Calculations on Tl2PBr (P4/mmm) (on the lattice of Sc2PBr) with GGA-PBEsol yield a mean distance to the nearest neighbour of 2.861 Å and a mean distance from the Tl site to its 8 nearest neighbours of 2.861 Å.
With PET-OMat-S (machine-learned potential), we obtain for Ni₄Co₂PdMn (Pmm2) a shear modulus (Hill average) of 80.01 GPa, a Young's modulus (Hill average) of 206.5 GPa, a Poisson's ratio (Hill average) of 0.290, a longitudinal speed of sound in a polycrystal of 5.431 km/s, a transverse speed of sound in a polycrystal of 2.951 km/s and an elastic Debye temperature of 432.9 K.